A surface Hf atom (bonded to 7 O; 2.6 Å below the adsorbate-free surface's top heavy atom) beside intact adsorbed HfCp(NMe2)3 on OH-terminated amorphous HfO2 (6.7 OH nm⁻²) (adsorbed at a surface density of 0.84 × 10¹⁴ per cm²) was studied in HSE06 ΔSCF on r2SCAN+rVV10 geometries (remark: its lab check passed, but had no case like this; one small patch, and a learned potential made the glass; at best metastable, as a reacted form is lower; a bond of the surface opens; less sure for a transition metal in a compound), where its Hf 4f7/2 binding energy shift relative to the substrate peak equals 0.62 eV.